Within hybrid DFT (HSE06), Re replacing W neighboring P replacing Se (Re_W–P_Se) in 2H-Se₂W (2H polytype, at the measured lattice, charge 0, Cs symmetry) is found to have a bond length P-Re (at the defect) of 2.422 Å.